Calculated properties

compound, case, functional, remark, E_seg vs. the same defect in bulk Si (negative = bound) [eV]
diffusion of the pair of substitutional As and a vacancy on Si sites along the Σ3 (112)[1-10] symmetric tilt grain boundary in diamond-cubic Si, q = 0, DD-PBE0, not checked against measurements, -0.76